Calculated properties

Task: estimate the RPBE//rev-vdW-DF2 result for CHNH* → CNH* + H* on the Si-terminated Mo$_{3}$Si(110) surface (remark: not checked against measurements).
Answer: energy change of the surface reaction, each species adsorbed on its own 0.53 eV

Task: estimate the rev-vdW-DF2//r2SCAN+rVV10 result for the reaction BCl2* → BCl* + Cl* (decomposition of an adsorbed fragment; the group's Cl moves to a surface Si atom that is two bonds from its site, and its B atom bonds to a surface Ge atom that is two bonds from its site) at the two atoms of one dimer (Si-BCl2 and Si-Cl) on otherwise clean Si0.5Ge0.5(001)-2×1, strained to the lattice of Si (−2.0%) (2.36 nm² cell) (remark: not checked against measurements; a state with two lone dangling bonds may have a lower, spin-polarized form; one random arrangement of the alloy).
Answer: reaction energy ΔE 0.07 eV

Task: estimate the RPBE//rev-vdW-DF2 result for the reaction Ta(N(CH3)2)3(NH2)* → Ta(N(CH3)2)3* + NH2* on N-terminated ε-TaN(10-11) (remark: this method puts whole depositions too far uphill).
Answer: energy change of the surface reaction, each species adsorbed on its own -0.78 eV

Q: What does r2SCAN+rVV10//rev-vdW-DF2 give for the reaction Mo((CH3)3CN)2Cl* → Mo((CH3)3CN)Cl* + (CH3)3CN* on Mo(110) (remark: this method puts whole depositions too far uphill)?
A: The energy change of the surface reaction, each species adsorbed on its own is -1.22 eV.

Task: estimate the r2SCAN+rVV10 result for the reaction O-H* + Hf(NMe2)4 → O-Hf(NMe2)3* + HNMe2 (with further changes of bonds; Hf(NMe2)4 = tetrakis(dimethylamido)hafnium) on TiN(111) capped by 1 ML O in the next-layer N positions, with one in three O bearing H (0.93 nm² cell) (remark: not checked against measurements; other bonds change too; the gaseous product is hardly bound there).
Answer: adsorbed-product state energy with respect to the isolated reactants -3.06 eV

Task: estimate the optB88-vdW//r2SCAN+rVV10 result for the reaction PhPO3H2 → C6H6O3P* + H* (by O-H scission; PhPO3H2 = phenylphosphonic acid) on amorphous HfO$_{2}$ with 6.7 OH/nm² (1.19 nm² cell) (remark: not checked against measurements; one patch of a glass that a learned potential made).
Answer: adsorbed-product state energy with respect to the isolated reactants -2.47 eV

Q: What does r2SCAN+rVV10 give for the reaction N-H* + Ru(EtCp)2 → N-Ru(EtCp)* + EtCpH (Ru(EtCp)2 = bis(ethylcyclopentadienyl)ruthenium) at a full inhibitor layer of methanesulfonic acid (bound by MeSO3H + NH2* → CH3SO3* + NH3; 3.4 per nm²), less one molecule per cell, on amorphous Si3N4 with 4.3 NH2 and 4.3 NH per nm² (1.16 nm² cell) (remark: not checked against measurements; its edge-sharing tetrahedra may be unusually reactive; one patch of a glass that a learned potential made; the separated products may be too high; the slab has a lower form)?
A: The overall reaction energy, separated reactants to separated products is 2.38 eV.

Q: What does RPBE//r2SCAN+rVV10 give for the reaction OctPO3H2 → C8H18O3P* + H* (by C-H scission; OctPO3H2 = octylphosphonic acid) on bare Cu(111) (1.48 nm² cell) (remark: not checked against measurements)?
A: The adsorbed-product state energy with respect to the isolated reactants is 2.06 eV.

Task: estimate the rev-vdW-DF2 result for the elementary step *Ru(tmm)(CO) → *Ru(CO) + *tmm over Ru(0001) (tmm: trimethylenemethane) (remark: this method puts whole depositions too far uphill).
Answer: energy change of the surface reaction, each species adsorbed on its own 0.10 eV

Task: estimate the r2SCAN+rVV10//rev-vdW-DF2 result for the bond scission step SiClOC(CH$_{3}$)(CHC(CH$_{3}$)(O))* → SiOC(CH$_{3}$)(CHC(CH$_{3}$)(O))* + Cl* on the Ru/Si termination of CsCl-type RuSi(110) (remark: not checked against measurements).
Answer: energy change of the surface reaction, each species adsorbed on its own 0.79 eV

Q: What does rev-vdW-DF2 give for AlI* → Al* + I* on CoAl(110) (Al/Co termination) (remark: this method puts whole depositions too far uphill)?
A: The energy change of the surface reaction, each species adsorbed on its own is -0.15 eV.

Task: estimate the optB88-vdW//rev-vdW-DF2 result for the reaction Rh(MeCp)(chd)* → Rh(cyclo[CH2CHCHCHCHCH])(MeCp)* + H* on Rh(111) (chd: 1,3-cyclohexadiene) (remark: this method puts whole depositions too far uphill).
Answer: energy change of the surface reaction, each species adsorbed on its own -2.24 eV

Task: estimate the r2SCAN+rVV10//rev-vdW-DF2 result for the loss of one N atom from adsorbed CH$_{3}$CH(CH$_{3}$)NCHCHN to the Ni/Si-terminated NiSi(111) surface, leaving CH$_{3}$CH(CH$_{3}$)NCHCH* and N* (remark: not checked against measurements).
Answer: energy change of the surface reaction, each species adsorbed on its own -0.88 eV

Q: What does rev-vdW-DF2 give for dissociation of adsorbed SiFI into SiI* and F* on Si-terminated C54 TiSi$_{2}$(111) (remark: not checked against measurements)?
A: The energy change of the surface reaction, each species adsorbed on its own is 0.22 eV.

Task: estimate the r2SCAN on r2SCAN+rVV10 geometries result for the reaction Hf-N + HF → Hf-F + H-N of one molecule with one Hf-N bond in amorphous Hf2Si2O5N2 (at one 2.12 Å bond picked for a low product, with the attacked Hf bonded to 3 N and 3 O, and the leaving N to 2 Si and 1 Hf at angles of 121° and 123° to the bond) (remark: the same calculation in r2SCAN+rVV10 missed its lab check on reaction energies; a learned potential made the glass; other bonds change too; the search is unsure in glasses with a metal; the molecule splits at another bond first; the attacked bond doesn't fully break).
Answer: reaction energy ΔE referenced to the isolated molecule and the bare glass, negative if favorable -1.98 eV

Q: What does rev-vdW-DF2 give for the dissociation of adsorbed Mo(NH$_{3}$)F$_{2}$ into adsorbed Mo(NH$_{2}$)F$_{2}$ and H on Mo/N-terminated β-Mo$_{2}$N(001) (remark: this method puts whole depositions too far uphill)?
A: The energy change of the surface reaction, each species adsorbed on its own is -0.58 eV.

Q: What does PBE0-D3(BJ) on r2SCAN+rVV10 geometries give for the reaction Si-O + H2O → Si-OH + H-O of one molecule with one Si-O bond in amorphous phase of Zn$_{2}$SiO$_{4}$ (at one 1.65 Å bond picked as typical, with the attacked Si bonded to 4 O, and the leaving O to 1 Si and 2 Zn at angles of 117° and 134° to the bond) (remark: the same calculation in r2SCAN+rVV10 missed its lab check on reaction energies; a learned potential made the glass; other bonds change too; the search is unsure in glasses with a metal)?
A: The reaction energy ΔE referenced to the isolated molecule and the bare glass, negative if favorable is 0.42 eV.

Q: What does r2SCAN+rVV10 give for the reaction CF3COOH → O2CCF3* + H* on amorphous Al2O3 with 7.2 OH per nm² (1.11 nm² cell) (remark: not checked against measurements; one patch of a glass that a learned potential made; other bonds change too; the product is barely a minimum; the slab has a lower form)?
A: The adsorbed-product state energy with respect to the isolated reactants is -1.34 eV.

Task: estimate the RPBE//rev-vdW-DF2 result for the reaction COOH* → CO* + OH* on Al-terminated θ-CuAl2(001) (remark: not checked against measurements).
Answer: energy change of the surface reaction, each species adsorbed on its own -0.39 eV

Q: What does r2SCAN+rVV10 give for the reaction OH* → O* + H* (decomposition of an adsorbed fragment; the group's H moves to a surface N atom that is three or more bonds from its site, and its O atom bonds to a surface Ga atom that is two bonds from its site) at two bonded surface atoms (Ga-OH and N-H) on otherwise clean GaN(10-10) surface (1.32 nm² cell) (remark: not checked against measurements)?
A: The reaction energy ΔE is 0.81 eV and the reaction energy into the product at the optimal site identified is 0.34 eV.

Q: What does RPBE//rev-vdW-DF2 give for the dissociation of SiIN(CH$_{3}$)$_{2}$* into SiN(CH$_{3}$)$_{2}$* and I* on Si-terminated hexagonal MoSi$_{2}$(10-11) (remark: not checked against measurements; the surface itself rearranges)?
A: The energy change of the surface reaction, each species adsorbed on its own is -0.62 eV.

Task: estimate the r2SCAN+rVV10//rev-vdW-DF2 result for the reaction CH3C(CH2)NCCH3* → CH3C(CH)NCCH3* + H* on Si-terminated CoSi2(111) (remark: not checked against measurements).
Answer: energy change of the surface reaction, each species adsorbed on its own -0.32 eV

Q: What does r2SCAN+rVV10 give for the reaction Ru(cymene)(chd) → Ru(cymene)* + chd (with further changes of bonds; Ru(cymene)(chd) = (1,3-cyclohexadiene)(p-cymene)ruthenium) on amorphous SiO$_{2}$ with 4.1 OH/nm² (1.45 nm² cell) (remark: not checked against measurements; one patch of a glass that a learned potential made; the slab has a lower form)?
A: The overall reaction energy, separated reactants to separated products (annealed surface) is 0.88 eV.

Q: What does r2SCAN+rVV10 give for the reaction SiH3(NiPr2) → SiH2(NiPr2)* + H* (SiH3(NiPr2) = (diisopropylamino)silane) at a full inhibitor layer of butanethiol (bound by BuSH → C4H9* + S* + ½ H2; 2.7 per nm²), less one molecule per cell, on W(110) (clean surface) (1.48 nm² cell) (remark: not checked against measurements)?
A: The adsorbed-product state energy with respect to the isolated reactants is -3.19 eV.

Q: What does rev-vdW-DF2 give for the reaction Ni(iPr-dad)* → Ni* + iPr-dad* on Al/Ni-terminated NiAl(110) (iPr-dad: 1,4-diisopropyl-1,4-diazabutadiene) (remark: this method puts whole depositions too far uphill)?
A: The energy change of the surface reaction, each species adsorbed on its own is 0.25 eV.

Task: estimate the rev-vdW-DF2 result for Ti(C$_{2}$H$_{5}$)(CH$_{3}$)Cl$_{2}$* + H* → Ti(CH$_{3}$)Cl$_{2}$* + C$_{2}$H$_{6}$* on γ-TiAl(110) (Al termination) (remark: this method puts whole depositions too far uphill).
Answer: energy change of the surface reaction, each species adsorbed on its own 0.17 eV

Q: What does rev-vdW-DF2 give for the loss of one Cl atom from adsorbed Hf(NH$_{2}$)Cl$_{4}$ to the Hf/N-terminated HfN(100) surface, leaving Hf(NH$_{2}$)Cl$_{3}$* and Cl* (remark: this method puts whole depositions too far uphill; the program warned about an electronic state)?
A: The energy change of the surface reaction, each species adsorbed on its own is -0.41 eV.

Q: What does RPBE//r2SCAN+rVV10 give for the etch step SF6(g) → F (on 1 Zr) + F (on 2 Zr) + SF4 (on 1 Zr), where the SF4 is held only through its F, with no bond from its S to the surface (SF6 breaking its S-F bond) on clean (-111)-oriented slab of monoclinic ZrO$_{2}$ (1.33 nm² cell) (remark: not checked against measurements; the path was followed in a higher electronic state)?
A: The reaction energy relative to the separated reactants is 0.71 eV.

Task: estimate the r2SCAN+rVV10//rev-vdW-DF2 result for the loss of one Cl atom from adsorbed Al(C$_{2}$H$_{5}$)$_{2}$Cl to the Al/Sc-terminated Al$_{3}$Sc(111) surface, leaving Al(C$_{2}$H$_{5}$)$_{2}$* and Cl* (remark: this method puts whole depositions too far uphill).
Answer: energy change of the surface reaction, each species adsorbed on its own -0.11 eV

Q: What does rev-vdW-DF2 give for the H-elimination step cyclo[C(CH$_{3}$)CH$_{2}$CH$_{2}$CH$_{2}$CH$_{2}$]* → cyclo[C(CH$_{3}$)CH$_{2}$CH$_{2}$CH$_{2}$CH]* + H* on an Ir(211) slab (remark: not checked against measurements)?
A: The energy change of the surface reaction, each species adsorbed on its own is -0.98 eV.

Q: What does r2SCAN+rVV10 give for the reaction B (adatom) + Si (top layer) → B (top layer) + Si (adatom) (an adatom's exchange into the top layer) on clean (2×1)-reconstructed Si$_{0.75}$Ge$_{0.25}$(001) under −1.0% epitaxial strain, matched to Si (2.36 nm² cell) (remark: not checked against measurements; one random arrangement of the alloy)?
A: The reaction energy ΔE is -0.29 eV and the reaction energy into the product at the optimal site identified is -0.49 eV.